Simulation summary

Calculations on C_Si-N_Si in silicon (charge 0, spin 1/2, about C3v symmetry, nucleus: Si with 4 Si at 2.35 to 2.36 Å, 6.14 Å from the atom with the most spin, mean of 3 alike) with HSE06 hybrid DFT (remark: sensitive to the k-mesh) yield a Voronoi atomic spin population ρ of 0.006 electrons, a Ns↑ − Ns↓ in the atom's PAW sphere of 0.001 electrons and an integrated p spin density inside the atomic PAW sphere of 0.003 electrons.